crystal  space group  system  functional  mean nearest-neighbour distance [Å]  separation of the film's two opposite outermost atomic planes [Å]  closest atom–atom distance [Å]
Cs₄CdAsP  R3m, #160  (11-20) face, film thickness 9.3 Å  r2SCAN meta-GGA  3.066  6.502  2.388
MgCd₂Zn₃O₆  P31m, #157  (10-10) face, film thickness 10.2 Å  r2SCAN meta-GGA  1.963  8.399  1.864